Computed values

gas-phase reaction Ru(EtCp)2 + SiH(NH2)3 → RuH(EtCp) + Si(NH2)3(cyclo[C(CH2CH3)CHCHCHCH]), second reactant: a molecular model of a hydride on nitride; surface modeled: silicon nitride | ωB97M-V//ωB97X-D3(BJ) (remark: not checked against measurements; the saddle lies below the separated products; another of the model's groups binds in the highest saddle, which may lie too low) | enthalpy of the singlet transition state relative to the separated reactants at 298 K 218.2 kJ mol⁻¹
low-density a-InGaZnO4 (ρ = 5.24 g/cm³), O atom (bonded to 2 Ga and 1 Zn; 3.33 Å from the defect) at interstitial H (charge -1; as a hydroxyl; nearest metals Zn at 2.4 Å, Ga at 2.6 Å, In at 2.6 Å, In at 2.7 Å and Ga at 2.9 Å) | HSE06 on r2SCAN geometries (remark: such values missed their lab check; a learned potential made the glass; metals trap two of the electrons, and in HSE06 such forms are almost never as stable as charge +1) | ¹⁷O quadrupole coupling C_Q (eQV_zz/h) 5.20 MHz
monoclinic HfO2(001)/amorphous SiO2 stack, Hf atom (bonded to 7 O at 1.93 to 2.63 Å and 1 H at 1.96 Å; bonded to the added H; 1.3 Å into the monoclinic HfO2 from the interface) at interstitial H (charge -1; 1.2 Å into the monoclinic HfO2 from the interface) in a stack | PBEsol ΔSCF on HSE06 geometries (remark: atoms' shifts narrowly missed their lab check; one small model of the interface; the frozen core made Hf's shifts 21% too large in test molecules) | Hf 4f binding energy shift with respect to the same atom without the defect -0.46 eV | Hf 4f core-level shift in the initial-state approximation, with respect to the same atom in the absence of the defect -0.37 eV | final-state component of the Hf 4f CLS vs. the same atom in the defect-free cell -0.09 eV
bare W(110), reaction MoCl5 → MoCl4* + Cl* at a full inhibitor layer of 1,3-diisopropylimidazol-2-ylidene (bound by IiPr → C9H15N2* + ½ H2; 1.3 per nm²), 1.48 nm² cell, gas at 10 Pa | transition-state theory on optB88-vdW//r2SCAN+rVV10 (remark: not checked against measurements; an unconfirmed saddle; the inhibitors move aside, over an unknown barrier; with estimated vibrations) | Arrhenius activation energy at 400 °C, relative to the adsorbed state 0.16 eV | log10 of the rate constant from the adsorbed state in s⁻¹ at 400 °C 12.0 | log10 γ (γ = reaction probability per collision) at 400 °C 0.0
reaction TiCl* → Ti* + Cl* on Si/Ti-terminated C54-TiSi2(131) (axes a < b < c) | rev-vdW-DF2 (remark: this method puts whole depositions too far uphill) | energy of reaction with all species adsorbed separately 0.63 eV
SiCl adsorbed on Si-terminated CoSi2(111) precovered with 16.1 Si per nm², 1.12 nm² cell | rev-vdW-DF2 | total net Bader charge summed over the adsorbate atoms 0.06 e | adsorbate-induced work function change -0.13 eV | highest adsorbate normal-mode frequency (harmonic approximation) 515 1/cm
splitting of CHCHC* into co-products CHC* and CH* on the (111) face of nickel | optB88-vdW//rev-vdW-DF2 (remark: the same calculation in rev-vdW-DF2 missed its lab check) | forward barrier Ea,fwd, referenced to the adsorbed reactant 0.97 eV
hydroxylated monoclinic ZrO2(-111) surface (4.5 bridging OH/nm²), Cl atom (in Cl3Si; bonded to Si) of the adsorbed product of the step O-H* + SiCl4 → O-SiCl3* + HCl, adsorption density 0.75 nm⁻² | PBEsol ΔSCF on r2SCAN+rVV10 geometries (remark: its lab check passed, but had no case like this; the product may have lower forms) | Cl 2p3/2 XPS binding energy referred to the vacuum level of the surface before adsorption and calibrated to a single measured peak 205.00 eV
wurtzite zinc(II) oxide, Ge substituting for Zn | r2SCAN | germanium Bader net charge at a total defect charge of +2 2.43 e
the gas-phase abstraction Ru(cymene)(tmm) + OH → Ru(cyclo[C(CH(CH2)(CH3))CHCHC(CH3)CHCH])(tmm) + H2O, cymene: p-cymene, tmm: trimethylenemethane | ωB97M-V//ωB97X-D3(BJ) (remark: this method missed its lab check on transition metals' reaction enthalpies) | enthalpy change of the reaction at 298 K -66.3 kJ mol⁻¹ | ΔG of reaction at 100 °C and 1 bar -71.2 kJ mol⁻¹ | ΔG of reaction at 200 °C and 1 bar -72.7 kJ mol⁻¹ | ΔG of reaction at 300 °C and 1 bar -74.4 kJ mol⁻¹ | ΔG of reaction at 400 °C and 1 bar -76.1 kJ mol⁻¹
platinum cluster containing 3 atoms, supported on molybdenum(110), lowest total energy among the structures sampled, no cluster-surface reaction | PBEsol (remark: the same calculation in r2SCAN+rVV10 missed its lab check) | cluster binding energy per atom vs. separated adatoms on the surface (positive = bound) 0.14 eV | reaction energy for cluster(N) → cluster(N−1) + isolated adatom, all adsorbed 0.29 eV | E_form per atom (vs. bulk metal) -0.62 eV
4H-SiC [P63mc], Ca on Si's site, on the quasi-cubic site of Si, net spin 2 μB at charge 0 and 1 μB at charge -1 | HISS (remark: the spin is unsure; such barriers missed their lab check, and real ones can be far lower) | Marcus-theory energy barrier to electron capture, initial charge 0 1.62 eV | activation barrier for capture of a hole at charge -1, Marcus model 0.39 eV
amorphous Ga-Zn mixed oxide with a molar Ga-to-Zn ratio of 1:2, O atom (bonded to 3 Zn; 3.95 Å from the defect) at interstitial H (charge +1; as a hydroxyl; nearest metals Zn at 2.5 Å, Zn at 2.5 Å, Zn at 2.7 Å, Zn at 2.9 Å and Zn at 3.2 Å) | HSE06 on r2SCAN geometries (remark: such values missed their lab check; a learned potential made the glass; includes a lasting rearrangement of the glass) | ¹⁷O quadrupole coupling C_Q (eQV_zz/h) 4.05 MHz
fluorine-functionalized amorphous HfO2 at a coverage of 6.7 F/nm², reaction BuSH → SBu* + H* (by S-H scission; BuSH = butanethiol), cell footprint 1.19 nm² | optB88-vdW//r2SCAN+rVV10 (remark: not checked against measurements; one patch of a glass that a learned potential made; the slab has a lower form) | energy of the adsorbed products relative to the separated reactants -0.53 eV
Re-for-Zr substitution in a freestanding 1T-phase ZrSe2 monolayer | rev-vdW-DF2 | preferred charge state when the Fermi level lies at the middle of the band gap 0.00 e
splitting of Ru(C2H5)(CO)2* into co-products Ru(CO)2* and C2H5* on the (0001) face of ruthenium | harmonic transition-state theory on RPBE//rev-vdW-DF2 | log10 of the rate constant of the forward reaction in s⁻¹ at 200 °C 3.3 | log10 of the rate constant of the forward reaction in s⁻¹ at 300 °C 5.1 | log10 of the rate constant of the forward reaction in s⁻¹ at 400 °C 6.4 | log10 kb (s⁻¹ per site, unit coverages) at 300 °C 9.9